CH3Cl(a) → CH3(a) + Cl(a) on the (110) face of CsCl-prototype RuSi terminated by both Ru and Si by harmonic transition-state theory on optB88-vdW//rev-vdW-DF2 (remark: the same calculation in rev-vdW-DF2 missed its lab check on barriers) -> base-10 logarithm of the forward reaction rate constant in s⁻¹ at 200 °C 1.8, base-10 logarithm of the forward reaction rate constant in s⁻¹ at 300 °C 3.8, base-10 logarithm of the forward reaction rate constant in s⁻¹ at 400 °C 5.3, log10 of the site-normalized backward rate constant in s⁻¹ at unit coverages, 300 °C -1.2, log10 of the fraction of gas-phase collisions with the surface that lead to reaction at 300 °C -7.4
reaction Ni(EtCp)2* → Ni(EtCp)* + (EtCp)* on Ni-terminated δ-Ni2Si(100) (axes b < a < c) by harmonic transition-state theory on rev-vdW-DF2 (remark: this method missed its lab check on barriers; the path may rise further; only an estimate, as no saddle converged) -> base-10 logarithm of the forward reaction rate constant in s⁻¹ at 200 °C 5.6, base-10 logarithm of the forward reaction rate constant in s⁻¹ at 300 °C 6.7, base-10 logarithm of the forward reaction rate constant in s⁻¹ at 400 °C 7.5, log10 of the site-normalized backward rate constant in s⁻¹ at unit coverages, 300 °C -15.5, log10 of the fraction of gas-phase collisions with the surface that lead to reaction at 300 °C 0.0
reaction Me-amd* → CH3NC(CH3)NCH2* + H* on Ru(10-11), Me-amd: N,N'-dimethylacetamidinate by harmonic transition-state theory on RPBE//rev-vdW-DF2 -> base-10 logarithm of the forward reaction rate constant in s⁻¹ at 200 °C 5.7, base-10 logarithm of the forward reaction rate constant in s⁻¹ at 300 °C 6.9, base-10 logarithm of the forward reaction rate constant in s⁻¹ at 400 °C 7.8, log10 of the site-normalized backward rate constant in s⁻¹ at unit coverages, 300 °C 1.3
CH2NCH2(a) → CH2NCH(a) + H(a) on the Si-terminated (112) face of the tetragonal polymorph of MoSi2 by harmonic transition-state theory on rev-vdW-DF2 (remark: this method missed its lab check on barriers) -> base-10 logarithm of the forward reaction rate constant in s⁻¹ at 200 °C 2.5, base-10 logarithm of the forward reaction rate constant in s⁻¹ at 300 °C 4.3, base-10 logarithm of the forward reaction rate constant in s⁻¹ at 400 °C 5.7, log10 of the site-normalized backward rate constant in s⁻¹ at unit coverages, 300 °C 6.0
CH2OH(ads) → HCHO(ads) + H(ads) on the Mo(111) surface by harmonic transition-state theory on rev-vdW-DF2 (remark: this method missed its lab check on barriers) -> base-10 logarithm of the forward reaction rate constant in s⁻¹ at 200 °C 10.2, base-10 logarithm of the forward reaction rate constant in s⁻¹ at 300 °C 10.7, base-10 logarithm of the forward reaction rate constant in s⁻¹ at 400 °C 11.1, log10 of the site-normalized backward rate constant in s⁻¹ at unit coverages, 300 °C 1.5
reaction Ir(EtCp)(cod)* → Ir(cod)* + (EtCp)* on Ir(111) precovered with 3.7 NH per nm², 1.61 nm² cell, cod: 1,5-cyclooctadiene by harmonic transition-state theory on RPBE//rev-vdW-DF2 (remark: the search may have missed a lower arrangement of the layer; the saddle is mainly another motion than the bond's breaking; may be too fast, as any rise to the separated fragments isn't counted; the reactant is unbound in this method, so this means little) -> base-10 logarithm of the forward reaction rate constant in s⁻¹ at 200 °C -7.0, base-10 logarithm of the forward reaction rate constant in s⁻¹ at 300 °C -3.5, base-10 logarithm of the forward reaction rate constant in s⁻¹ at 400 °C -1.0
the reaction Si3H8* + I* → SiH3SiH2SiH2* + HI* on Sc/Si-terminated ScSi(010) (axes c < a < b) by harmonic transition-state theory on optB88-vdW//rev-vdW-DF2 (remark: the same calculation in rev-vdW-DF2 missed its lab check on barriers; the program warned about an electronic state; only an estimate, as no saddle converged) -> log10 of the forward rate coefficient in s⁻¹ per surface site at 200 °C, for unit coverages of the reactants -13.0, log10 of the forward rate coefficient in s⁻¹ per surface site at 300 °C, for unit coverages of the reactants -8.3, log10 of the forward rate coefficient in s⁻¹ per surface site at 400 °C, for unit coverages of the reactants -5.0, log10 of the site-normalized backward rate constant in s⁻¹ at unit coverages, 300 °C 8.8
OSiO* → SiO* + O* on the Si-terminated Mo3Si(110) surface by harmonic transition-state theory on RPBE//rev-vdW-DF2 -> base-10 logarithm of the forward reaction rate constant in s⁻¹ at 200 °C 0.6, base-10 logarithm of the forward reaction rate constant in s⁻¹ at 300 °C 2.8, base-10 logarithm of the forward reaction rate constant in s⁻¹ at 400 °C 4.3, log10 of the site-normalized backward rate constant in s⁻¹ at unit coverages, 300 °C 7.5